Calculated properties

Crystal, Symmetry, System, Theory, Result
SbCoS3, #99, at a pressure of 5 GPa, GGA-PBEsol, DOS near E_F (about ±0.2 eV) 0.712 states/eV per atom
P4S5, P21/m, +1.8% shear strain between [100] and [010], r²SCAN+D3(BJ), strain energy E_s 0.242 meV atom⁻¹; shear stress τ 0.190 GPa